Simulation summary

## Cs3NaSe in No. 221
HSE06 results
cell volume per atom: 70.3 Å³ per atom

## SrBeSbH in P3m1, -1.5% uniaxial strain along [0001]
r²SCAN+rVV10 results
calculated minimum vertical band gap: 2.374 eV

## FrRb2Ag3As2 in No. 166
MS2 results
average electron effective mass: 0.29 mₑ

## SiGe7O16 in No. 1
PBEsol results
average high-frequency dielectric constant: 3.209
isotropically averaged refractive index n(λ → ∞): 1.791